Computed values

r²SCAN+rVV10 gives an O vacancy near the interface of an amorphous HfO₂ layer on a WS₂ monolayer (in a-HfO₂, 2.2 Å from interface 2, site bonded to 3 Hf, EF at the monolayer WS₂ VBM, referenced to molecular O₂) (remark: one site in one model; a lower structure may be missing; not checked against measurements) a formation energy (charge +2) of 0.94 eV.
r²SCAN+rVV10//rev-vdW-DF2 gives SiH₂CH₃* on Si-terminated tetragonal WSi₂(112) with Cl* preadsorbed at 8.0 nm⁻² (slab area 1.24 × 10⁻¹⁴ cm² per cell) (remark: the same calculation in rev-vdW-DF2 missed its lab check on clean surfaces; the surface itself rearranges; the layer rearranges into a higher form than its reference, and a lower one may exist; the layer has a lower arrangement that the search missed; may include a further rebuilding of the surface) a formation energy (against CH4(g), SiH4(g) and H2(g)) of 0.03 eV.
optB88-vdW//rev-vdW-DF2 predicts that atomic H coadsorbed with a pre-existing O adlayer (13.7 atoms nm⁻²) on Si-terminated NbSi₂(10-12) (slab area 1.53 × 10⁻¹⁴ cm² per cell) (remark: the same calculation in rev-vdW-DF2 missed its lab check on clean surfaces; the surface itself rearranges; the layer rearranges into a lower form than its reference; may include a further rebuilding of the surface) has a formation energy (against H2(g)) of -0.29 eV and a change in adsorption energy from the clean surface (positive if weaker) of 0.13 eV.
HSE06 gives O vacancy in the vicinity of the a-SiO₂/a-ZrO₂ interface (interface 2, depth 0.3 Å into a-SiO₂, CN(Si) = 1, CN(Zr) = 2, Fermi energy at the a-ZrO₂ VBM, molecular O₂ as reference) (remark: one site in one model; not checked against measurements) a formation energy (charge +1) of 2.60 eV and a formation energy (charge 0) of 5.72 eV.
HSE06 (relaxed in HSE06) predicts that O at an interstitial site in amorphous In-Ga-Zn oxide (In:Ga:Zn = 1:2:1 at. ratio) (at a site where it rests at charge 0 as a peroxide ion, with O bonded to In at 2.11 Å, Zn at 2.11 Å, and O bonded to Ga at 1.85 Å, In at 2.32 Å, Fermi level at the conduction band minimum, against ½O2) (remark: a learned potential made the glass; not checked against measurements, and a related check on crystals missed; one site in one model) has a formation energy (charge -1) of -0.02 eV.
rev-vdW-DF2 gives Cu(C₂H₅) adsorbed on Al/Cu-terminated η2-CuAl(001) (axes b < c < a) (remark: this method missed its lab check) a formation energy (against Cu(s), CH4(g) and H2(g)) of 1.14 eV.
optB88-vdW//rev-vdW-DF2 gives Hf(NH2)Cp2Cl2 adsorbed on Hf/N-terminated HfN(100) (remark: the same calculation in rev-vdW-DF2 missed its lab check; an adsorbate's ring lies on the surface, and has nearly left its metal) a formation energy (against Hf(s), CH4(g), HCl(g), NH3(g) and H2(g)) of 2.41 eV.
r²SCAN+rVV10//rev-vdW-DF2 predicts that Rh(cyclo[CH2CHCHCHCHCH]) adsorbed on Rh(100) (remark: the same calculation in rev-vdW-DF2 missed its lab check; a bond is so stretched that an adsorbate may be little more than its pieces) has a formation energy (against Rh(s), CH4(g) and H2(g)) of 5.18 eV.
optB88-vdW//rev-vdW-DF2 gives CH₃N(CH₃)CH₂CHNCH adsorbed on the (100) facet of NiAl with Al as the terminating layer (remark: the same calculation in rev-vdW-DF2 missed its lab check) a formation energy (against CH4(g), NH3(g) and H2(g)) of 3.29 eV.
r²SCAN+rVV10//rev-vdW-DF2 gives CH₂CHCH on the (101) face of Al/Cu-terminated θ-CuAl₂ (remark: the same calculation in rev-vdW-DF2 missed its lab check) a formation energy (against CH4(g) and H2(g)) of 3.42 eV.
RPBE//rev-vdW-DF2 predicts that MoO(PhEt) adsorbed on Mo(321) precovered with 13.2 O per nm² (1.67 nm² cell, PhEt: ethylbenzene) (remark: the same calculation in rev-vdW-DF2 missed its lab check on clean surfaces; the layer has a lower arrangement that the search missed) has a formation energy (against Mo(s), CH4(g), H2O(g) and H2(g)) of 7.97 eV.
r²SCAN+rVV10 gives interstitial H near the interface of amorphous Al2O3 on SnO(001) (0.4 Å into the amorphous Al2O3 from interface 1, bonded to 1 O at charge +1, bonded to 1 Sn at charge -1, Fermi level at the VBM of SnO, against H2 molecules) (remark: one site in one model; its depth differs with its charge; not checked against measurements) a formation energy (charge -1) of 0.98 eV.